DFT results

formula  symmetry  system  theory  remark  energy of substitution [eV]
Fe3NiTi4  Pmmm  Zr replacing Ti (next to 8 Fe), 1 in 16  r²SCAN+SOC  doubtful: it includes the strain energy of another functional's geometry  0.79